| compound | theory | remark | bond dissociation energy at 0 K [eV] |
|---|---|---|---|
| MoFCl2 + Cl channel of gas-phase MoFCl3 dissociation | r²SCAN-D4//ωB97X-D3(BJ) | not checked against measurements | 3.62 |